First-principles data

Crystal; Symmetry; Case; Method; Remark; Result
CuIr3; No. 123; -; SOGGA; -; "elastic modulus C33 397.3 GPa; elastic modulus C44 203.5 GPa; VRH Poisson's ratio 0.269"
CaY3Pt8; P3m1; neutral Y vacancy (next to 12 Pt and 4 Y), 36-atom cell; HSE; -; average DOS within approximately ±0.4 eV of the Fermi level 0.443 states/eV per atom
Sc4AsP2S; No. 65; -; r2SCAN+SOC; -; average DOS within approximately ±0.4 eV of the Fermi level 0.243 states/eV per atom
Nb5W4; I4/mmm; Zr substituting for Nb (8-fold site), 1 in 15; r²SCAN; -; average DOS within approximately ±0.4 eV of the Fermi level 0.831 states/eV per atom
MnRbCs2O4; No. 44; (100) facet, t_film = 6.3 Å; HISS; -; magnetic moment per atom 0.25 Bohr magnetons per atom
strontium yttrium oxide; No. 227; -; LDA (VWN); -; average electron effective mass 0.43 m_0
Al3Co2Ti; No. 123; (110) facet, t_film = 4.0 Å; HSE; -; "average DOS within approximately ±0.2 eV of the Fermi level 0.252 states/eV per atom; maximum spin magnetic moment on a single atom 1.734 μ_B"
Pb2STe; C2/m; (001) surface, 14.3 Å film; r2SCAN+rVV10; doubtful: it includes the strain energy of another functional's geometry; surface energy γ 0.45 J/m2
pyrite-type SiN2; -; -; DD-PBE0; -; "theoretical largest E_g near the Fermi energy 6.846 eV; theoretical energy of the lowest unoccupied state relative to the highest occupied state 6.846 eV"
SnCa2S4; No. 55; (100) facet, t_film = 10.6 Å; r²SCAN; -; surface energy γ 0.91 J/m2
Li4CuNCl2; Immm; (100) surface, 3.6 Å film; r2SCAN+D3(BJ); -; E_vac − E_VBM 4.58 eV
Ga2In2SSe3; No. 6; isolated sheet, 1-layer-thick film; rev-vdW-DF2; -; E_f -0.49 eV atom⁻¹